harmonic transition-state theory on optB88-vdW//rev-vdW-DF2 gives the reaction HF* → F* + H* on Rh(111) (remark: the same calculation in rev-vdW-DF2 missed its lab check on barriers) a log10(k_f/s⁻¹) at 200 °C of 7.0, a log10(k_f/s⁻¹) at 300 °C of 7.8, a log10(k_f/s⁻¹) at 400 °C of 8.4, a log10 of the site-normalized backward rate constant in s⁻¹ at unit coverages, 300 °C of 7.3 and a log₁₀ of the surface reaction probability per collision from the gas phase at 300 °C of -3.9.
HSE06 on r2SCAN geometries gives an In atom (neighbours O at 2.05, 2.06, 2.08 and 2.11 Å; nearest metal Zn at 3.23 Å; 2.56 Å from the defect) at an O vacancy holding two H (charge +1; as two H on metals; the missing O was bonded to 2 In and 1 Ga; nearest metals Ga at 1.7 Å, In at 2.1 Å, Zn at 3.1 Å, In at 3.3 Å and Zn at 3.3 Å) in amorphous In-Ga-Zn oxide (In:Ga:Zn = 5:1:6) (remark: a learned potential made the glass; the structure isn't a minimum in HSE06; this method's Ga and In couplings were 30 to 70% too small in two measured radicals; the isotropic part lacks core polarization; this form is never the stable one in HSE06) a ¹¹⁵In isotropic hyperfine coupling constant of -63.5 MHz, a ¹¹⁵In hyperfine interaction along the principal axis of weakest coupling of -61.7 MHz, an intermediate-magnitude principal value of the ¹¹⁵In hyperfine tensor of -63.7 MHz and a principal value of A(¹¹⁵In) with the largest magnitude of -65.1 MHz.
LAK on r2SCAN geometries predicts that an O atom (bonded to 1 In and 2 Ga; 2.73 Å from the defect) at an O vacancy (charge +2; the missing O was bonded to 2 In and 1 Zn; nearest metals In at 2.2 Å, Zn at 2.5 Å, Ga at 2.9 Å, In at 3.4 Å and Zn at 3.5 Å) in amorphous InGaZnO4 quenched at 3 K/ps (remark: such values missed their lab check; a learned potential made the glass) has a ¹⁷O C_Q of 5.24 MHz.
a mean-field microkinetic model on r2SCAN+rVV10//rev-vdW-DF2 (worse than guessing on published processes) gives ruthenium thermal ALD on the Ru(0001) surface by alternating RuF5 and HCHO pulses (doses: 10 Pa for 2 s then 100 Pa for 10 s, with 5 s purges) (remark: this model missed its lab check; self-limited growth; the outcome rests on a by-product's vapour pressure, which is very unsure) a net Ru GPC at 200 °C of 3.0 atoms/nm².
r2SCAN+rVV10 gives single Au atom on S-deficient freestanding monolayer 1T-TiS2, one S atom removed from the top surface (relaxed adsorption geometry, approach from above, periodic sheet of 47 atoms) a φ on the metal-atom side of 5.55 eV.
rev-vdW-DF2//r2SCAN+rVV10 gives the reaction Mo(C6H6)2 → Mo(C6H6)* + C6H6 on (3 NH2 + 1 NH3) per 4 top Al atoms on AlN(0001) (surface cell area 1.00 nm²) (remark: r2SCAN+rVV10 missed its lab check on barriers; a lower path may exist; from a constrained structure, not a true saddle; the polar slab has an unscreened field) an E_a from the adsorbed state of 2.06 eV.
HSE06 on r2SCAN+rVV10 geometries gives zinc and niobium co-doped GaN, hexagonal BN-like polymorph with planarity enforced, 4.17% and 2.08% of cation sites respectively (fully relaxed, single Ga45Zn2NbN48 SQS) (remark: this method missed its lab check) a calculated bandgap (counting any defect levels) of 2.67 eV.
BEEF-vdW on rev-vdW-DF2 geometries predicts that an ordered monolayer of the alcohol C12H26O (R-OH → RO* + H*, R = dodecyl, H* on a surface anion) on bare monoclinic ZrO2(-111) (remark: not checked against measurements; a small difference, which magnifies errors; at one density or more, protons moved, so the layer isn't quite the equation's product) has an incremental reaction energy per added molecule (2.25 → 4.51 nm⁻², negative if exothermic) of -1.1 eV.
r2SCAN+rVV10 predicts that TiCl4 adsorbate on the clean (110) surface of tungsten (molecular adsorbate, areal density 0.88 nm⁻²) (remark: this method missed its lab check; at best metastable, as a reacted form is lower in r2SCAN+rVV10) has an adsorbate binding energy E_b (more negative = stronger binding) of -3.78 eV.
B2GP-PLYP-D3(BJ)//ωB97X-D3(BJ) gives gaseous MoBr2(CO)3 (name: dibromotricarbonylmolybdenum) (remark: a ground state's spin is unsure) an E_el(S = 1) − E_el(S = 0) of 0.21 eV.
ωB97M-V/C-PCM//B3LYP-D4 predicts that aqueous Si-H bond oxidation with AcOOH as the oxidant in the Si(GeH3)F2-H cluster used to model SiGe (explicit solvation by 3 extra waters, 1 molar etchant, oxidation in more than one elementary step) (remark: this method missed its lab check) has a maximum Gibbs energy rise from the reactants or any minimum to a later transition state at 25 °C of 90.1 kJ mol⁻¹ and a log10(k_Eyring/s⁻¹) per bond at 25 °C with 1 mol/L etchant of -3.0.
r2SCAN on r2SCAN+rVV10 geometries gives the F_O defect at a head-to-tail 90° (101) domain wall in tetragonal PbTiO3 (+1 charge state, defect on the (0.5, 0.5, 0) site of the nonpolar parent phase's unit cell, one defect for every 89 Å² of wall) (remark: not checked against measurements; a lower bound) a clean-wall barrier for an equal wall area of 0.047 eV.
binary-encounter-Bethe (BEB) theory on Hartree-Fock orbitals with an ωB97M-V threshold predicts that gaseous SiMe(CF3) (name: methyl(trifluoromethyl)silicon) (remark: not checked against measurements) has a maximum total electron-impact ionization cross section of 9.95 Å² and an electron impact energy at maximum σ_ion of 89 eV.
transition-state theory on r2SCAN+rVV10 gives the reaction O-H* + MoCl5 → O-MoCl4* + HCl at a full inhibitor layer of CF3COOH (bound by CF3COOH + OH* → C2O2F3* + H2O; 3.6 per nm²) on amorphous Al2O3 film surface with an areal OH density of 7.2/nm² (surface cell area 1.11 nm², p = 10 Pa) (remark: not checked against measurements; one patch of a glass that a learned potential made; the slab has a lower form; with estimated vibrations) a log10(r_net / s⁻¹) per site at 250 °C, competing reactions neglected of -14.6, a log10(r_net / s⁻¹) per site at 400 °C, competing reactions neglected of -11.9 and a log10(r_net / s⁻¹) per site at 550 °C, competing reactions neglected of -10.1.
RPBE//rev-vdW-DF2 gives the reaction TiCpCl3* → TiCpCl2* + Cl* on Si-terminated C54-TiSi2(111) precovered with 18.4 Si per nm² (supercell area of 1.36 nm²) (remark: the surface itself rearranges; the layer rearranges into a lower form than its reference; an adsorbed state may be short-lived; the layer is metastable; only an estimate, as no saddle converged; a reactant or product has no intact minimum) a reverse activation energy relative to the separately adsorbed products of 1.15 eV.
r2SCAN gives fcc Cu(100) with one adsorbed N atom per cell (102 Å² surface cell) (remark: not checked against measurements) a k∥-conserving fraction of electron reflection of 0.45 and a fraction of electrons reflected into a different band of 0.00.
r2SCAN+rVV10 predicts that the reaction Si-O + H2 → Si-H + H-O of one molecule with one Si-O bond in borophosphosilicate glass with three B and two P to 14 Si (modelled as Si28B6P4O75) (at one 1.61 Å bond picked as typical, with the attacked Si bonded to 4 O, and the leaving O to 2 Si at an angle of 137° to the bond) (remark: this method missed its lab check on reaction energies; the glass is a bond-switching model) has a reaction energy ΔE referenced to the isolated molecule and the bare glass, negative if favorable of 1.39 eV.
LDA predicts that the antipolar Pbca phase of Hf0.5Zr0.5O2 with Gd substituted on 6.25% of the cation sites and 1.56% of the O sites vacant for charge compensation (-2% biaxial strain relative to the polar phase's (111) plane, lowest-energy orientation for this phase, one Hf15Zr15Gd2O63 SQS cell) (remark: not checked against measurements; 4f levels left out) has a calculated bandgap (counting any defect levels) of 3.34 eV.
PBE0-D3(BJ)//ωB97X-D3(BJ) gives the gas-phase dissociative ionization e⁻ + Se(NMe2)(OH) → Se(OH) + NMe2⁺ + 2 e⁻ (remark: not checked against measurements; a ground state's spin is unsure; the ion is taken intact, though it has a lower isomer) a thermodynamic threshold energy at 0 K of 10.86 eV.
HSE06 (relaxed in HSE06) gives Cl on O's site in amorphous In-Ga oxide (In:Ga = 1:5) (at an O site originally bonded to Ga at 1.87 Å, Ga at 1.89 Å, In at 2.13 Å) (remark: a learned potential made the glass; not checked against measurements; one site in one model; includes a lasting rearrangement of the glass) a reaction energy for filling the oxygen vacancy with ½Cl2 (charge state 0 → +1, Fermi level at the CBM, negative if favorable) of -1.72 eV.
ωB97M-V//ωB97X-D3(BJ) gives the gas-phase reaction Ru(dmpd)2 + Si(OH)4 → Ru(OSi(OH)3)(dmpd) + Hdmpd (second reactant: a molecular model of a silanol, in a model with no Si-H; surface modeled: silica; Hdmpd: 2,4-dimethyl-1,3-pentadiene, dmpd: 2,4-dimethylpentadienyl) (remark: not checked against measurements; the new group bends back onto the metal, which a surface may not allow) an enthalpy of reaction at 298 K of 114.1 kJ mol⁻¹, a ΔG_rxn (100 °C, 1 bar) of 92.7 kJ mol⁻¹, a ΔG_rxn (200 °C, 1 bar) of 88.4 kJ mol⁻¹, a ΔG_rxn (300 °C, 1 bar) of 84.5 kJ mol⁻¹ and a ΔG_rxn (400 °C, 1 bar) of 80.8 kJ mol⁻¹.
PBE0-D3(BJ)//ωB97X-D3(BJ) gives the gas-phase ion-pair formation e⁻ + GaMe3(PH3) → GaMe2(PH3)⁺ + CH3⁻ + e⁻ (remark: not checked against measurements) a thermodynamic threshold energy at 0 K of 8.39 eV.
PBE0-D3(BJ)/SMD//B3LYP-D4 gives the aqueous cleavage of the Si-N bond of Si(NH2)3-NHSiH3 (a cluster model of silicon nitride) by water (helped by HF) (3 further explicit waters, etchant at 1 mol/L, associative path) (remark: this method missed its lab check) a ΔG(TS4) vs. separated reactants (Si–N cleavage, 25 °C) of -11.7 kJ mol⁻¹ and a ΔG(separated reactants → product complex) at 25 °C of -82.9 kJ mol⁻¹.
PBEsol predicts that Hf0.5Zr0.5O2 in the polar orthorhombic Pca2_1 structure with Y replacing 6.25% and Ce replacing 3.12% of the cations, charge-balanced by vacancies on 1.56% of the O sites (fully relaxed, single Zr15Hf14Y2CeO63 SQS) (remark: not checked against measurements) has a B_VRH of 207 GPa and a Hill average of the shear modulus, μ_H of 97 GPa.